Relaxed structures from a DFT study of Cr on Ga's site at the Ga core of the Lomer edge dislocation in GaAs (F-43m)

They can include metastable forms and reference structures, such as a clean host or a free molecule. Learned potentials proposed many of the starting structures, and made any amorphous part.

The defect in the dipole's cell (As280CrGa279, charge -1, net moment 4 μB), relaxed in r2SCAN:
560
Lattice="19.9079 -20.1493 -2.0116 19.9108 20.1493 1.9971 0 0 16.0337" pbc="T T T"
Ga 19.949 -18.012 -0.011
As 22.042 -16.567 -0.01
As 18.075 -16.515 -0.008
Ga 20.439 -12.254 -0.009
Ga 24.433 -12.285 -0.009
Ga 16.548 -12.149 -0.011
Ga 12.631 -11.979 -0.006
As 26.513 -10.882 -0.009
As 18.532 -10.756 -0.007
As 22.453 -10.813 -0.009
As 10.615 -10.672 -0.005
As 14.64 -10.682 -0.008
Ga 8.621 -6.667 -0.005
Ga 12.593 -6.674 -0.005
Ga 16.494 -6.565 -0.006
Ga 20.365 -6.476 -0.008
Ga 24.377 -6.468 -0.01
Ga 28.471 -6.375 -0.01
Ga 32.586 -6.377 -0.011
As 10.609 -5.361 -0.004
As 6.717 -5.213 -0.009
As 14.5 -5.224 -0.004
As 18.352 -5.037 -0.007
As 22.316 -5.028 -0.008
As 26.356 -4.974 -0.01
As 34.692 -4.98 -0.011
As 30.527 -4.853 -0.011
Ga 9.387 -1.234 -0.006
Ga 11.823 -1.235 -0.004
Ga 1.518 -0.791 -0.007
Ga 5.527 -0.816 -0.012
Ga 15.672 -0.82 -0.006
Ga 19.689 -0.742 -0.007
Ga 23.727 -0.699 -0.009
Ga 37.329 -0.706 -0.02
Ga 27.82 -0.621 -0.01
Ga 33.241 -0.622 -0.013
As 19.553 -19.406 1.998
Ga 18.292 -15.099 1.997
Ga 22.258 -15.148 1.996
As 20.329 -13.675 1.996
As 24.346 -13.737 1.995
As 16.477 -13.52 1.998
Ga 18.527 -9.363 1.998
Ga 22.453 -9.368 1.995
Ga 26.502 -9.392 1.994
Ga 10.611 -9.328 1.999
Ga 14.626 -9.337 1.998
As 8.602 -8.012 1.999
As 12.623 -8.018 1.999
As 16.576 -7.934 1.999
As 20.468 -7.9 1.996
As 24.463 -7.928 1.995
As 28.513 -7.873 1.994
Ga 10.608 -4.027 2
Ga 6.832 -3.857 1.999
Ga 14.38 -3.862 1.999
Ga 18.156 -3.624 1.997
Ga 22.128 -3.596 1.996
Ga 26.222 -3.518 1.994
Ga 34.835 -3.523 1.992
Ga 30.534 -3.36 1.993
As 8.784 -2.511 1.999
As 12.434 -2.511 2
As 5.107 -2.212 1.998
As 16.106 -2.213 1.998
As 20.046 -2.148 1.997
As 24.057 -2.118 1.996
As 36.991 -2.121 1.99
As 28.225 -2.023 1.994
As 32.831 -2.024 1.992
Ga 8.17 1.908 1.999
Ga 13.043 1.912 1.998
Ga 4.044 2.084 1.989
Ga 17.178 2.098 1.997
Ga 21.191 2.145 1.996
Ga 25.13 2.205 1.996
Ga 35.926 2.202 1.988
Ga 28.795 2.681 1.994
Ga 32.262 2.681 1.992
As 10.615 3.107 2
As 6.236 3.471 1.999
As 14.991 3.465 1.999
As 19.097 3.582 1.997
As 23.069 3.636 1.997
As 26.772 3.931 1.994
As 34.285 3.931 1.992
As 30.528 4.278 1.993
Ga 8.609 7.727 2.007
Ga 12.637 7.719 2.001
Ga 16.712 7.863 1.999
Ga 20.704 7.899 1.997
Ga 24.596 8.008 1.994
Ga 28.51 8.172 1.993
As 10.623 9.25 2.003
As 14.631 9.262 1.999
As 18.689 9.333 1.998
As 22.61 9.396 1.994
As 26.502 9.473 1.993
Ga 24.631 13.598 1.99
Ga 16.754 13.662 2.008
Ga 20.767 13.674 2
As 18.798 15.094 2.017
As 22.772 15.123 1.988
Ga 19.949 -18.012 4.005
As 22.042 -16.567 4.001
As 18.075 -16.515 4.002
Ga 20.439 -12.254 4.002
Ga 24.432 -12.285 3.999
Ga 16.548 -12.149 4.007
Ga 12.63 -11.978 4.005
As 26.513 -10.882 3.997
As 18.531 -10.756 4.003
As 22.453 -10.813 3.999
As 10.614 -10.671 4.005
As 14.64 -10.682 4.005
Ga 8.626 -6.67 4.005
Ga 12.594 -6.674 4.003
Ga 16.494 -6.564 4.003
Ga 20.365 -6.477 4.001
Ga 24.378 -6.468 3.999
Ga 28.472 -6.376 3.998
Ga 32.587 -6.378 3.997
As 10.611 -5.361 4.004
As 6.721 -5.22 4.005
As 14.5 -5.223 4.004
As 18.352 -5.037 4.001
As 22.316 -5.028 4
As 26.357 -4.974 3.999
As 34.695 -4.978 3.997
As 30.528 -4.854 3.998
Ga 9.389 -1.236 4.004
Ga 11.824 -1.236 4.005
Ga 1.535 -0.752 4.008
Ga 5.536 -0.826 4.007
Ga 15.672 -0.821 4.002
Ga 19.689 -0.742 4.001
Ga 23.727 -0.699 4
Ga 37.326 -0.704 3.995
Ga 27.82 -0.621 3.999
Ga 33.239 -0.622 3.997
As 7.739 0.529 4.006
As 13.476 0.53 4.003
As 3.668 0.697 4.008
As 17.551 0.694 4.001
As 21.584 0.744 4.001
As 25.623 0.816 4
As 35.432 0.816 3.995
As 29.285 1.343 3.998
As 31.773 1.342 3.997
Ga 10.616 4.633 4.004
Ga 6.401 4.907 4.006
Ga 14.83 4.908 4.003
Ga 18.885 5.006 4.002
Ga 22.852 5.053 4.001
Ga 26.681 5.305 3.999
Ga 34.374 5.304 3.996
Ga 30.527 5.578 3.998
As 8.582 6.216 4.005
As 12.651 6.211 4.003
As 16.795 6.408 4.002
As 20.815 6.474 4.001
As 24.666 6.63 3.999
As 28.516 6.838 3.998
As 32.536 6.838 3.997
Ga 14.64 10.746 4.007
Ga 10.623 10.754 4.005
Ga 18.688 10.778 4.003
Ga 22.612 10.789 4
Ga 26.511 10.82 3.997
As 16.67 12.204 4.009
As 20.67 12.244 4.002
As 24.56 12.221 3.995
As 12.634 12.275 4.005
Ga 19.007 16.541 4.007
Ga 22.968 16.522 4.002
As 21.079 17.993 4.017
As 19.558 -19.413 6.003
Ga 18.302 -15.115 6.017
Ga 22.259 -15.149 6.011
As 20.331 -13.676 6.006
As 24.35 -13.736 6.002
As 16.486 -13.531 6.012
Ga 18.529 -9.363 6.007
Ga 22.454 -9.369 6.004
Ga 26.503 -9.393 6.002
Ga 10.611 -9.328 6.01
Ga 14.625 -9.334 6.008
As 8.601 -8.011 6.012
As 12.622 -8.016 6.009
As 16.577 -7.934 6.007
As 20.469 -7.9 6.005
As 24.464 -7.929 6.003
As 28.513 -7.873 6.002
Ga 10.608 -4.027 6.009
Ga 6.832 -3.857 6.012
Ga 14.38 -3.861 6.008
Ga 18.156 -3.624 6.005
Ga 22.128 -3.596 6.004
Ga 26.222 -3.519 6.003
Ga 34.835 -3.523 6.002
Ga 30.534 -3.36 6.002
As 8.784 -2.51 6.009
As 12.434 -2.51 6.009
As 5.107 -2.211 6.016
As 16.106 -2.213 6.006
As 20.046 -2.148 6.005
As 24.057 -2.118 6.004
As 36.991 -2.121 6
As 28.225 -2.023 6.003
As 32.832 -2.024 6.001
Ga 8.17 1.908 6.013
Ga 13.043 1.912 6.007
Ga 4.045 2.085 6.026
Ga 17.178 2.098 6.005
Ga 21.191 2.145 6.005
Ga 25.13 2.205 6.005
Ga 35.926 2.202 6.001
Ga 28.795 2.681 6.003
Ga 32.262 2.681 6.002
As 10.616 3.107 6.008
As 6.236 3.472 6.012
As 14.991 3.465 6.007
As 19.097 3.582 6.006
As 23.069 3.636 6.005
As 26.772 3.931 6.003
As 34.285 3.931 6.001
As 30.528 4.278 6.002
Ga 8.609 7.727 6.003
Ga 12.634 7.715 6.007
Ga 16.712 7.861 6.007
Ga 20.705 7.898 6.006
Ga 24.598 8.007 6.004
Ga 28.509 8.174 6.003
As 10.622 9.249 6.006
As 14.628 9.255 6.007
As 18.69 9.331 6.007
As 22.612 9.394 6.005
As 26.502 9.475 6.004
Ga 24.641 13.585 6.004
Ga 16.761 13.67 6.008
Ga 20.77 13.669 6.006
As 18.814 15.109 6.007
As 22.782 15.106 6.005
Ga 19.983 -18.06 8.038
As 22.063 -16.576 8.005
As 18.105 -16.544 8.02
Ga 20.442 -12.256 8.011
Ga 24.436 -12.287 8.008
Ga 16.548 -12.148 8.013
Ga 12.631 -11.978 8.013
As 26.514 -10.882 8.006
As 18.534 -10.757 8.011
As 22.455 -10.814 8.008
As 10.615 -10.672 8.014
As 14.641 -10.681 8.012
Ga 8.621 -6.666 8.017
Ga 12.592 -6.672 8.013
Ga 16.494 -6.564 8.011
Ga 20.365 -6.476 8.009
Ga 24.378 -6.469 8.007
Ga 28.472 -6.376 8.006
Ga 32.586 -6.378 8.005
As 10.609 -5.359 8.014
As 6.717 -5.213 8.021
As 14.5 -5.224 8.011
As 18.352 -5.037 8.01
As 22.317 -5.028 8.009
As 26.357 -4.974 8.007
As 34.692 -4.98 8.005
As 30.527 -4.854 8.006
Ga 9.387 -1.234 8.015
Ga 11.823 -1.235 8.014
Ga 1.52 -0.79 8.024
Ga 5.527 -0.816 8.025
Ga 15.672 -0.82 8.01
Ga 19.689 -0.742 8.01
Ga 23.727 -0.698 8.008
Ga 37.33 -0.706 8.01
Ga 27.82 -0.621 8.007
Ga 33.241 -0.622 8.006
As 7.74 0.533 8.019
As 13.477 0.53 8.011
As 3.66 0.703 8.039
As 17.552 0.694 8.01
As 21.585 0.744 8.009
As 25.623 0.816 8.009
As 35.435 0.814 8.005
As 29.286 1.343 8.007
As 31.774 1.342 8.005
Ga 10.624 4.636 8.01
Ga 6.425 4.933 8.002
Ga 14.833 4.909 8.011
Ga 18.886 5.006 8.01
Ga 22.853 5.052 8.01
Ga 26.683 5.305 8.008
Ga 34.377 5.302 8.007
Ga 30.529 5.578 8.007
As 8.599 6.231 8.005
As 12.656 6.214 8.012
As 16.797 6.409 8.012
As 20.816 6.474 8.01
As 24.668 6.629 8.009
As 28.518 6.838 8.007
As 32.54 6.836 8.006
Ga 14.639 10.746 8.009
Ga 10.621 10.751 8.011
Ga 18.687 10.778 8.011
Ga 22.612 10.789 8.009
Ga 26.51 10.821 8.01
As 16.67 12.204 8.007
As 20.67 12.244 8.01
As 24.56 12.222 8.013
As 12.633 12.273 8.012
Ga 19.007 16.541 8.007
Ga 22.968 16.522 8.009
As 21.079 17.994 7.994
As 19.643 -19.515 10.014
Ga 22.264 -15.157 10.013
Ga 18.302 -15.112 10.014
As 20.336 -13.68 10.013
As 24.352 -13.738 10.012
As 16.486 -13.529 10.015
Ga 18.529 -9.362 10.015
Ga 22.455 -9.369 10.012
Ga 26.504 -9.393 10.011
Ga 10.611 -9.328 10.018
Ga 14.625 -9.334 10.016
As 8.601 -8.012 10.019
As 12.622 -8.016 10.017
As 16.577 -7.933 10.015
As 20.47 -7.901 10.013
As 24.464 -7.929 10.011
As 28.514 -7.873 10.011
Ga 10.602 -4.025 10.018
Ga 14.38 -3.862 10.015
Ga 6.816 -3.842 10.025
Ga 18.155 -3.624 10.014
Ga 22.128 -3.596 10.013
Ga 26.222 -3.518 10.011
Ga 34.836 -3.52 10.009
Ga 30.534 -3.358 10.011
As 8.778 -2.506 10.02
As 12.433 -2.514 10.016
As 5.09 -2.195 10.036
As 16.105 -2.213 10.015
As 20.046 -2.148 10.014
As 24.057 -2.118 10.013
As 36.989 -2.132 10.008
As 28.224 -2.023 10.011
As 32.83 -2.025 10.01
Ga 8.197 1.921 10.016
Ga 13.048 1.913 10.015
Ga 4.127 2.14 10.026
Ga 17.18 2.098 10.014
Ga 21.193 2.145 10.013
Ga 25.132 2.205 10.013
Ga 35.939 2.197 10.014
Ga 28.799 2.681 10.012
Ga 32.268 2.679 10.01
As 10.628 3.113 10.015
As 6.288 3.511 10.004
As 14.995 3.466 10.016
As 19.099 3.582 10.015
As 23.07 3.636 10.014
As 26.775 3.93 10.012
As 34.294 3.925 10.01
As 30.534 4.276 10.01
Ga 8.611 7.727 10.015
Ga 12.638 7.719 10.016
Ga 16.712 7.864 10.015
Ga 20.704 7.899 10.014
Ga 24.597 8.008 10.013
Ga 28.51 8.173 10.012
As 10.624 9.25 10.016
As 14.632 9.262 10.017
As 18.689 9.334 10.016
As 22.611 9.396 10.014
As 26.502 9.473 10.014
Ga 24.632 13.599 10.018
Ga 16.754 13.662 10.008
Ga 20.766 13.674 10.013
As 18.799 15.095 9.998
As 22.772 15.123 10.022
Ga 19.982 -18.059 11.99
As 22.063 -16.576 12.02
As 18.104 -16.544 12.007
Ga 20.442 -12.256 12.015
Ga 24.436 -12.287 12.015
Ga 16.548 -12.148 12.017
Ga 12.631 -11.978 12.02
As 26.515 -10.882 12.016
As 18.534 -10.757 12.018
As 22.455 -10.814 12.016
As 10.615 -10.673 12.021
As 14.641 -10.682 12.019
Ga 8.621 -6.667 12.022
Ga 12.591 -6.672 12.02
Ga 16.493 -6.564 12.019
Ga 20.365 -6.476 12.017
Ga 24.378 -6.469 12.015
Ga 28.473 -6.375 12.015
Ga 32.589 -6.376 12.014
As 10.608 -5.359 12.021
As 6.716 -5.216 12.022
As 14.499 -5.223 12.02
As 18.352 -5.037 12.018
As 22.316 -5.028 12.017
As 26.357 -4.974 12.015
As 34.694 -4.977 12.014
As 30.528 -4.853 12.014
Ga 9.401 -1.232 12.022
Ga 11.833 -1.24 12.022
Cr 1.731 -0.761 12.028
Ga 5.543 -0.76 12.024
Ga 15.673 -0.82 12.019
Ga 19.69 -0.742 12.018
Ga 23.728 -0.698 12.017
Ga 37.367 -0.712 12.012
Ga 27.821 -0.621 12.015
Ga 33.249 -0.623 12.013
As 7.774 0.546 12.023
As 13.48 0.531 12.02
As 17.553 0.694 12.018
As 21.585 0.744 12.017
As 3.733 0.817 12.023
As 25.624 0.816 12.017
As 35.454 0.8 12.012
As 29.289 1.341 12.015
As 31.779 1.34 12.014
Ga 10.627 4.638 12.021
Ga 6.428 4.93 12.023
Ga 14.835 4.909 12.02
Ga 18.887 5.007 12.019
Ga 22.853 5.053 12.018
Ga 26.682 5.305 12.016
Ga 34.378 5.301 12.013
Ga 30.53 5.577 12.014
As 8.601 6.231 12.022
As 12.658 6.216 12.021
As 16.798 6.41 12.02
As 20.816 6.475 12.019
As 24.667 6.629 12.017
As 28.519 6.836 12.016
As 32.541 6.835 12.013
Ga 10.623 10.752 12.022
Ga 14.644 10.753 12.021
Ga 18.687 10.783 12.019
Ga 22.607 10.795 12.018
Ga 26.508 10.823 12.018
As 16.674 12.215 12.021
As 24.557 12.225 12.02
As 12.634 12.275 12.022
As 20.666 12.252 12.02
Ga 19.01 16.532 11.984
Ga 22.911 16.569 12.021
As 20.996 18.02 12.026
As 19.558 -19.414 14.026
Ga 18.302 -15.115 14.01
Ga 22.259 -15.149 14.015
As 20.331 -13.676 14.02
As 24.35 -13.736 14.022
As 16.486 -13.531 14.018
Ga 18.529 -9.363 14.022
Ga 22.454 -9.369 14.02
Ga 26.503 -9.393 14.02
Ga 10.611 -9.328 14.025
Ga 14.625 -9.334 14.022
As 8.601 -8.012 14.025
As 12.622 -8.016 14.024
As 16.576 -7.934 14.023
As 20.469 -7.9 14.021
As 24.464 -7.929 14.02
As 28.513 -7.873 14.019
Ga 10.602 -4.025 14.026
Ga 14.38 -3.863 14.026
Ga 6.816 -3.843 14.02
Ga 18.155 -3.624 14.022
Ga 22.128 -3.596 14.021
Ga 26.222 -3.518 14.019
Ga 34.836 -3.52 14.018
Ga 30.534 -3.358 14.018
As 8.778 -2.507 14.023
As 12.432 -2.514 14.028
As 5.089 -2.196 14.012
As 16.105 -2.213 14.023
As 20.045 -2.149 14.022
As 24.057 -2.118 14.021
As 36.989 -2.133 14.016
As 28.224 -2.023 14.019
As 32.83 -2.025 14.017
Ga 8.197 1.921 14.03
Ga 13.048 1.914 14.024
Ga 4.125 2.139 14.022
Ga 17.18 2.098 14.022
Ga 21.193 2.145 14.022
Ga 25.131 2.205 14.021
Ga 35.939 2.197 14.01
Ga 28.799 2.68 14.018
Ga 32.269 2.679 14.017
As 10.629 3.114 14.028
As 6.288 3.51 14.042
As 14.995 3.466 14.024
As 19.099 3.582 14.023
As 23.07 3.635 14.022
As 26.774 3.93 14.019
As 34.294 3.925 14.016
As 30.534 4.276 14.018
Ga 8.611 7.728 14.029
Ga 12.638 7.719 14.026
Ga 16.713 7.865 14.024
Ga 20.703 7.901 14.022
Ga 24.596 8.009 14.021
Ga 28.51 8.173 14.019
As 10.624 9.25 14.027
As 14.632 9.263 14.025
As 18.689 9.336 14.024
As 22.61 9.397 14.021
As 26.502 9.473 14.02
Ga 24.624 13.606 14.021
Ga 16.771 13.682 14.025
Ga 20.76 13.686 14.023
As 18.81 15.129 14.024
As 22.766 15.129 14.022
As 7.74 0.533 16.026
As 13.477 0.53 16.028
As 3.659 0.702 16.01
As 17.552 0.694 16.026
As 21.585 0.744 16.026
As 25.623 0.816 16.026
As 35.435 0.814 16.018
As 29.286 1.343 16.023
As 31.774 1.342 16.022
Ga 10.625 4.637 16.033
Ga 6.425 4.932 16.043
Ga 14.834 4.909 16.028
Ga 18.886 5.007 16.027
Ga 22.852 5.053 16.026
Ga 26.682 5.305 16.023
Ga 34.378 5.301 16.019
Ga 30.529 5.577 16.022
As 8.598 6.23 16.039
As 12.657 6.215 16.03
As 16.797 6.41 16.028
As 20.815 6.475 16.026
As 24.667 6.629 16.024
As 28.518 6.836 16.023
As 32.54 6.835 16.021
Ga 10.623 10.752 16.032
Ga 14.644 10.753 16.029
Ga 18.687 10.783 16.029
Ga 22.607 10.795 16.025
Ga 26.508 10.823 16.023
As 16.674 12.215 16.028
As 24.557 12.224 16.021
As 12.633 12.275 16.03
As 20.666 12.252 16.025
Ga 22.91 16.569 16.023
As 20.994 18.017 16.02
Ga 19.009 16.53 16.064
